Q: What does DFT (r2SCAN) give for KB6 in Pm-3m?
A: The volume is 10.7 Å³/atom.

Task: estimate the B3LYP result for orthorhombic Cd4TeSe3 in Pmm2.
Answer: calculated band gap 1.31 eV

Task: estimate the DFT (r2SCAN) result for monoclinic MgZn2(AsO4)2 in P21/c.
Answer: lattice thermal conductivity along a at 300 K by the Boltzmann equation in r2SCAN 2.72 W/(m K), lattice thermal conductivity along b at 300 K by the Boltzmann equation in r2SCAN 1.78 W/(m K), lattice thermal conductivity along c at 300 K by the Boltzmann equation in r2SCAN 2.13 W/(m K), free path beyond which half of the heat is carried at 300 K by the Boltzmann equation in r2SCAN 14.4 nm, mean lattice thermal conductivity with one isotope of each element at 300 K by the Boltzmann equation in r2SCAN 2.18 W/(m K) and share of the heat-carrying phonons' scattering that is by four-phonon collisions at 300 K by the Boltzmann equation in r2SCAN 14.5 %

Q: What does r2SCAN+rVV10 give for a (010)-oriented surface of orthorhombic Tl2Cu2ZrTe4 (thallium copper zirconium telluride) in C222 (remark: may be polar)?
A: The surface energy is 0.55 J/m2.